formula; space group; system; functional; remark; isotropic ¹H hyperfine coupling a [MHz]; axial ¹H hyperfine coupling b (A∥ = a + 2b) [MHz]; net spin on the atom (in its Voronoi cell) [electrons]
baddeleyite-type HfO2; -; Y-H pair (Y_Hf–H_i), charge +1, spin 1/2, about C1 symmetry, nucleus: H with 1 O at 0.98 Å and 1 Hf at 2.35 Å, part of the defect, 2.82 Å from the atom with the most spin; DD-PBE0 on HSE06 geometries; -; -0.53; 2.79; -0.001
HfZrO4; Pc; Al-H pair (Al_Zr–H_i), polar orthorhombic phase, Hf and Zr in alternate (001) planes, charge +1, spin 1/2, about C1 symmetry, nucleus: H with 1 O at 0.98 Å and 1 Hf at 2.46 Å, part of the defect, 3.36 Å from the atom with the most spin; r2SCAN on HSE06 geometries; a lower, rearranged state exists; -0.04; 1.83; 0.002
wurtzite AlN; -; Sc-H pair (Sc_Al–H_i), charge 0, spin 1/2, about Cs symmetry, nucleus: H with 2 Al at 2.01 Å, 1 Sc at 2.03 Å and 3 N at 2.09 to 2.15 Å, part of the defect and with the most spin; PBEsol on HSE06 geometries; this charge is never the stable one; 922; 2.03; 0.462